First-principles data

According to r2SCAN, carbon on the aluminum site in LaAlO3 glass (mean of the sampled sites, Fermi energy at the valence band edge, chemical potentials of graphite and fcc aluminum) (remark: the same calculation in HSE06 failed its lab check; a learned potential made the glass) has a formation energy in charge state +1 of 3.45 eV, a formation energy in charge state 0 of 7.15 eV and a formation energy in charge state -1 of 9.68 eV.
At the HSE06 level, an oxygen self-interstitial in Al3NO3 glass (mean across sites, Fermi energy at the valence band edge, with molecular O2 as the reference state) (remark: this method failed its lab check in oxides; a learned potential made the glass) shows a formation energy in charge state 0 of -0.70 eV and a formation energy in charge state -2 of 3.46 eV.
At the r2SCAN level, Cl on O's site in amorphous InGaZnO4 (mean over sites, Fermi level at the valence band's top, against Cl2 molecules and O2 molecules) (remark: the same calculation in HSE06 failed its lab check; a learned potential made the glass) shows a formation energy in charge state +1 of 0.43 eV.
At the r2SCAN level, F on O's site in amorphous Y2O3 (mean over sites, Fermi level at the valence band's top, against F2 molecules and O2 molecules) (remark: the same calculation in HSE06 failed its lab check; a learned potential made the glass) shows a formation energy in charge state +1 of -3.16 eV, a formation energy in charge state 0 of 0.61 eV and a formation energy in charge state -1 of 4.53 eV.
According to r2SCAN, interstitial Mg in amorphous Si2N2O (mean over sites, Fermi level at the valence band's top, against hcp Mg) (remark: the same calculation in HSE06 failed its lab check in oxides; a learned potential made the glass) has a formation energy in charge state +2 of -3.16 eV, a formation energy in charge state +1 of -1.23 eV and a formation energy in charge state 0 of 0.85 eV.
At the r2SCAN level, lithium at an interstitial site in SrTiO3 glass (averaged over sites, E_F = E_VBM, μ_Li from bcc Li) (remark: the same calculation in HSE06 failed its lab check; a learned potential made the glass) shows a formation energy in charge state +1 of -3.64 eV and a formation energy in charge state 0 of -0.38 eV.
According to r2SCAN, gallium on the germanium site in GeO2 glass (site average, E_F = 0 at the valence band edge, reference phases: Ga (α), Ge) (remark: the same calculation in HSE06 failed its lab check; a learned potential made the glass; only 2 of 6 sites gave a value) has a formation energy in charge state -2 of 7.88 eV.
At the r2SCAN level, hydrogen on the oxygen site in Al2O3 glass (site-averaged, E_F at the VBM, chemical potentials referenced to molecular H2 and O2) (remark: the same calculation in HSE06 failed its lab check; a learned potential made the glass) shows a formation energy in charge state +1 of 2.62 eV, a formation energy in charge state 0 of 6.97 eV and a formation energy in charge state -1 of 10.59 eV.
According to r2SCAN, platinum on the zirconium site in ZrO2 glass (mean of the sampled sites, Fermi energy at the valence band edge, μ_Pt from fcc Pt, μ_Zr from ω-Zr) (remark: the same calculation in HSE06 failed its lab check; a learned potential made the glass) has a formation energy in charge state +1 of 9.78 eV, a formation energy in charge state 0 of 10.22 eV, a formation energy in charge state -1 of 12.15 eV, a formation energy in charge state -2 of 13.98 eV, a formation energy in charge state -3 of 17.52 eV and a formation energy in charge state -4 of 20.51 eV.
At the r2SCAN level, indium on the tantalum site in Ta2O5 glass (mean over sites, Fermi level at the valence band's top, against tetragonal In and bcc Ta) (remark: the same calculation in HSE06 failed its lab check; a learned potential made the glass) shows a formation energy in charge state 0 of 7.26 eV, a formation energy in charge state -1 of 8.70 eV, a formation energy in charge state -2 of 9.41 eV, a formation energy in charge state -3 of 13.31 eV and a formation energy in charge state -4 of 16.54 eV.
According to HSE06, an oxygen self-interstitial in La2O3 glass (mean across sites, Fermi energy at the valence band edge, with molecular O2 as the reference state) (remark: this method failed its lab check; a learned potential made the glass) has a formation energy in charge state +1 of -1.04 eV, a formation energy in charge state 0 of -0.14 eV, a formation energy in charge state -1 of 1.89 eV and a formation energy in charge state -2 of 3.02 eV.
At the r2SCAN level, carbon at an interstitial site in ZnSnO3 glass (site-averaged, E_F at VBM, referenced to graphite) (remark: the same calculation in HSE06 failed its lab check; a learned potential made the glass; only 3 of 6 sites gave a value) shows a formation energy in charge state -1 of 4.96 eV.
According to HSE06, fluorine on the oxygen site in Si4N2O5 glass (site-averaged, E_F at the VBM, chemical potentials referenced to molecular F2 and O2) (remark: this method failed its lab check in oxides; a learned potential made the glass; HSE06 spreads holes too much in silica; the carrier often lies away from the defect) has a formation energy in charge state 0 of 1.97 eV and a formation energy in charge state -1 of 5.65 eV.
According to HSE06, an oxygen vacancy defect in La2Si2O7 glass (mean across sites, Fermi energy at the valence band edge, with molecular O2 as the reference state) (remark: this method failed its lab check; a learned potential made the glass) has a formation energy in charge state +2 of -2.27 eV, a formation energy in charge state +1 of 2.39 eV, a formation energy in charge state 0 of 5.21 eV, a formation energy in charge state -1 of 10.48 eV and a formation energy in charge state -2 of 16.05 eV.
At the r2SCAN level, potassium at an interstitial site in HfSiO4 glass (averaged over sites, E_F = E_VBM, μ_K from bcc K) (remark: the same calculation in HSE06 failed its lab check; a learned potential made the glass) shows a formation energy in charge state +1 of -5.25 eV and a formation energy in charge state 0 of -1.01 eV.
According to HSE06, an oxygen vacancy defect in Al2MgO4 glass (mean across sites, Fermi energy at the valence band edge, with molecular O2 as the reference state) (remark: this method failed its lab check; a learned potential made the glass) has a formation energy in charge state +2 of -1.14 eV, a formation energy in charge state +1 of 2.80 eV, a formation energy in charge state 0 of 6.12 eV, a formation energy in charge state -1 of 11.56 eV and a formation energy in charge state -2 of 16.63 eV.
According to HSE06, interstitial F in amorphous La2Hf2O7 (mean over sites, Fermi level at the valence band's top, against F2 molecules) (remark: this method failed its lab check; a learned potential made the glass) has a formation energy in charge state 0 of -1.98 eV and a formation energy in charge state -1 of -1.05 eV.
At the r2SCAN level, bromine at an interstitial site in Zr2Al2O7 glass (averaged over sites, E_F = E_VBM, chemical potential from solid Br2) (remark: the same calculation in HSE06 failed its lab check; a learned potential made the glass) shows a formation energy in charge state +1 of 1.79 eV, a formation energy in charge state 0 of 3.11 eV and a formation energy in charge state -1 of 3.98 eV.
According to r2SCAN, vanadium on the silicon site in SiO2 glass (averaged over sites, E_F = E_VBM, chemical potentials from bcc V and elemental Si) (remark: the same calculation in HSE06 failed its lab check; a learned potential made the glass) has a formation energy in charge state +1 of -0.33 eV, a formation energy in charge state 0 of 1.82 eV, a formation energy in charge state -1 of 6.08 eV and a formation energy in charge state -2 of 13.16 eV.
At the r2SCAN level, nickel at an interstitial site in In2O3 glass (E_F = E_VBM, μ_Ni = E(fcc Ni) per atom, average over sites) (remark: the same calculation in HSE06 failed its lab check; a learned potential made the glass; only 2 of 6 sites gave a value) shows a formation energy in charge state +1 of -0.99 eV.
At the r2SCAN level, magnesium at an interstitial site in HfO2 glass (average over sites, Fermi level at the valence band maximum (VBM), relative to hcp Mg metal) (remark: the same calculation in HSE06 failed its lab check; a learned potential made the glass) shows a formation energy in charge state +2 of -6.57 eV, a formation energy in charge state +1 of -2.85 eV and a formation energy in charge state 0 of 0.97 eV.
According to r2SCAN, cerium on the hafnium site in Al2HfO5 glass (site-averaged, E_F at VBM, μ from fcc Ce and hcp Hf) (remark: the same calculation in HSE06 failed its lab check; a learned potential made the glass) has a formation energy in charge state +1 of 0.84 eV, a formation energy in charge state 0 of 0.78 eV and a formation energy in charge state -1 of 3.50 eV.
According to HSE06, hydrogen at an interstitial site in Al2SiO5 glass (mean across sites, Fermi energy at the valence band edge, with molecular H2 as the reference state) (remark: this method failed its lab check; a learned potential made the glass; HSE06 spreads holes too much in silica) has a formation energy in charge state +1 of -3.10 eV, a formation energy in charge state 0 of 1.99 eV and a formation energy in charge state -1 of 4.64 eV.
According to r2SCAN, hydrogen on the nitrogen site in SiN1.333 glass (site-averaged, E_F at the VBM, chemical potentials referenced to molecular H2 and N2) (remark: the same calculation in HSE06 failed its lab check in oxides; a learned potential made the glass; a lower structure may be missing) has a formation energy in charge state +2 of 2.04 eV, a formation energy in charge state +1 of 3.28 eV, a formation energy in charge state 0 of 3.65 eV and a formation energy in charge state -1 of 6.19 eV.
According to r2SCAN, a hafnium-on-silicon antisite defect in Hf2Si2N2O5 glass (average over sites, Fermi level at the valence band maximum, relative to hcp Hf and Si) (remark: the same calculation in HSE06 failed its lab check in oxides; a learned potential made the glass) has a formation energy in charge state +1 of -0.82 eV, a formation energy in charge state 0 of -0.69 eV and a formation energy in charge state -1 of 2.44 eV.
According to r2SCAN, Nb on W's site in amorphous WO3 (mean over sites, Fermi level at the valence band's top, against bcc Nb and bcc W) (remark: the same calculation in HSE06 failed its lab check; a learned potential made the glass) has a formation energy in charge state 0 of 0.27 eV, a formation energy in charge state -1 of 0.76 eV, a formation energy in charge state -2 of 3.45 eV and a formation energy in charge state -3 of 6.34 eV.
At the r2SCAN level, tantalum on the tellurium site in TeO2 glass (mean over sites, Fermi level at the valence band's top, against bcc Ta and trigonal Te) (remark: the same calculation in HSE06 failed its lab check; a learned potential made the glass) shows a formation energy in charge state +1 of -7.79 eV, a formation energy in charge state 0 of -5.63 eV and a formation energy in charge state -1 of -3.84 eV.
At the HSE06 level, an oxygen vacancy defect in Ga2O3 glass (mean across sites, Fermi energy at the valence band edge, with molecular O2 as the reference state) (remark: this method failed its lab check; a learned potential made the glass) shows a formation energy in charge state +2 of -2.51 eV, a formation energy in charge state +1 of 1.11 eV, a formation energy in charge state 0 of 3.57 eV, a formation energy in charge state -1 of 8.21 eV and a formation energy in charge state -2 of 12.11 eV.